Computed values

Q: What does the Bethe-Salpeter equation (on r2SCAN's bands, from G0W0's gap) give for Ba3In2O5Cl2 (I213) (gap: G0W0)?
A: The theoretical energy of the lowest optically active exciton (with Eg from G0W0) is 4.44 eV.

Task: estimate the the Bethe-Salpeter equation (on r2SCAN's bands, from G0W0's gap) result for monoclinic F2LiO2P (C2/m) (gap: G0W0).
Answer: theoretical energy of the lowest optically active exciton (with Eg from G0W0) 8.23 eV

Task: estimate the the Bethe-Salpeter equation (on r2SCAN's bands, from G0W0's gap) result for K2Ge2O5 (Cc) (gap: G0W0).
Answer: theoretical energy of the lowest optically active exciton (with Eg from G0W0) 5.04 eV

Q: What does the Bethe-Salpeter equation (on r2SCAN's bands, from G0W0's gap) give for wurtzite AlN (P63mc)?
A: The theoretical energy of the lowest optically active exciton (with Eg from G0W0) is 6.18 eV.

Task: estimate the the Bethe-Salpeter equation (on r2SCAN's bands, from G0W0's gap) result for tetragonal GeHf3O8 (I-42m) (gap: G0W0).
Answer: theoretical energy of the lowest optically active exciton (with Eg from G0W0) 6.58 eV

Task: estimate the the Bethe-Salpeter equation (on r2SCAN's bands, from G0W0's gap) result for tetragonal O4Sb2Zn (P4_2/mbc) (gap: G0W0).
Answer: theoretical energy of the lowest optically active exciton (with Eg from G0W0) 4.07 eV

Q: What does the Bethe-Salpeter equation (on r2SCAN's bands, from G0W0's gap) give for orthorhombic K2S3 (Cmc2_1) (gap: G0W0)?
A: The theoretical energy of the lowest optically active exciton (with Eg from G0W0) is 3.22 eV.

Q: What does the Bethe-Salpeter equation (on r2SCAN's bands, from G0W0's gap) give for orthorhombic BF4H4N (Pnma) (gap: G0W0)?
A: The theoretical energy of the lowest optically active exciton (with Eg from G0W0) is 11.99 eV.

Q: What does the Bethe-Salpeter equation (on r2SCAN's bands, from G0W0's gap) give for orthorhombic FHOSr (Pmn2_1)?
A: The theoretical energy of the lowest optically active exciton (with Eg from G0W0) is 6.80 eV.

Task: estimate the the Bethe-Salpeter equation (on r2SCAN's bands, from G0W0's gap) result for Na2P2O3S3 (P1) (gap: G0W0).
Answer: theoretical energy of the lowest optically active exciton (with Eg from G0W0) 5.40 eV

Task: estimate the the Bethe-Salpeter equation (on r2SCAN's bands, from G0W0's gap) result for ZrSn(BO3)2 (R-3) (gap: G0W0).
Answer: theoretical energy of the lowest optically active exciton (with Eg from G0W0) 4.81 eV

Q: What does the Bethe-Salpeter equation (on r2SCAN's bands, from G0W0's gap) give for tetragonal CsO4Re (I4_1/amd)?
A: The theoretical energy of the lowest optically active exciton (with Eg from G0W0) is 4.82 eV.

Q: What does the Bethe-Salpeter equation (on r2SCAN's bands, from G0W0's gap) give for hexagonal Ba3Nb2O9Sr (P6_3/mmc)?
A: The theoretical energy of the lowest optically active exciton (with Eg from G0W0) is 4.68 eV.

Q: What does the Bethe-Salpeter equation (on r2SCAN's bands, from G0W0's gap) give for ilmenite-type LiO3Ta (R-3) (gap: G0W0)?
A: The theoretical energy of the lowest optically active exciton (with Eg from G0W0) is 5.65 eV.

Task: estimate the the Bethe-Salpeter equation (on r2SCAN's bands, from G0W0's gap) result for tetragonal YOCl (P4/nmm) (gap: G0W0).
Answer: theoretical energy of the lowest optically active exciton (with Eg from G0W0) 6.81 eV

Task: estimate the the Bethe-Salpeter equation (on r2SCAN's bands, from G0W0's gap) result for trigonal Cl6Li2Ti (P-31m) (gap: G0W0).
Answer: theoretical energy of the lowest optically active exciton (with Eg from G0W0) 2.93 eV